Calculated properties

We ran PBE0-D3(BJ) on the gas-phase reaction BaCl2 → BaCl + Cl and found that its Ba-Cl distance to the leaving ligand in the reactant is 2.717 Å, its total Wiberg-Mayer bond order to the leaving ligand is 0.34, its relaxed force constant of the bond that breaks is 116 N/m, its Bader charge on the leaving ligand in the reactant is -0.80 e and its electronic dissociation energy to unrelaxed fragments is 482 kJ/mol.